Compound	Space group	System	Theory	Result
ScGe	Cmcm	(001) in-plane biaxial strain of -0.8%	r²SCAN	distance from scandium to the furthest atom in its first coordination sphere 3.013 Å; (001) out-of-plane strain 0.446 %
Sc4PAsBi2	P2/m	at 0.5 GPa	r²SCAN	distance from scandium to the furthest atom in its first coordination sphere 2.994 Å; volumetric change -0.617 %
ScVO4	P2/c	under uniaxial strain of -2.4% in the [010] direction	r²SCAN	distance from scandium to the furthest atom in its first coordination sphere 2.323 Å; average strain perpendicular to the loading direction 0.505 %
ordered Sc0.75In0.25N	Pmmm	(010) in-plane biaxial strain of +2.4%	r²SCAN	distance from scandium to the furthest atom in its first coordination sphere 2.339 Å; (010) out-of-plane strain -1.582 %
MgSc2HfN4	P2/m	under uniaxial strain of +1% in the [100] direction	r²SCAN	distance from scandium to the furthest atom in its first coordination sphere 2.275 Å; average strain perpendicular to the loading direction -0.178 %
Sc2InAlN4	C2/m	under uniaxial strain of -2.4% in the [100] direction	r²SCAN	distance from scandium to the furthest atom in its first coordination sphere 2.335 Å; average strain perpendicular to the loading direction 0.481 %
Sc5Nb2O12	C2/m	-0.5% biaxial strain in the (100) plane	r²SCAN	distance from scandium to the furthest atom in its first coordination sphere 2.385 Å; (100) out-of-plane strain 0.460 %
ScSbTi4O11	Cm	-	r²SCAN	distance from scandium to the furthest atom in its first coordination sphere 2.472 Å
ScSbSe3	P2_1/m	under uniaxial strain of -2% in the [100] direction	r²SCAN+D3(BJ)	distance from scandium to the furthest atom in its first coordination sphere 2.777 Å; average strain perpendicular to the loading direction 0.575 %
YSc2In2N5	Cm	(001) in-plane biaxial strain of +3%	r²SCAN	distance from scandium to the furthest atom in its first coordination sphere 2.441 Å; (001) out-of-plane strain -2.094 %
YSc2InN4	Pmm2	(010) in-plane biaxial strain of -1%	r²SCAN	distance from scandium to the furthest atom in its first coordination sphere 2.347 Å; (010) out-of-plane strain 0.687 %
ScInN2	Pmmn	-	r²SCAN	distance from scandium to the furthest atom in its first coordination sphere 2.300 Å